Calculated properties

Formula, Space group, Functional, Formation enthalpy [eV atom⁻¹]
Cd1 Nb2 Ti1, "F-43m, cubic", r²SCAN+rVV10, 0.1